ZnIn₂SeS₃ in P2/m, no. 10 by r²SCAN+rVV10 -> energy of formation -0.80 eV/atom
NiSi4P3 in R3m by r2SCAN -> energy of formation -0.19 eV/atom